DFT results

AgP2F12, substitutional As impurity at the P site (As_P) in a sheet, 1 out of 6
functional: r2SCAN
remark: doubtful: the average over energy may be far from the value at the Fermi level itself, and can even change the other way
density of states within about 0.4 eV of the Fermi level: 0.192 states/eV per atom

Sr2SbBr (101) (space group I4_1/amd), film 5.8 angstroms in thickness
functional: HSE06
mean distance to the nearest neighbour: 3.145 Å
distance between the film's outermost nuclei: 4.359 Å
shortest distance between two atoms: 3.118 Å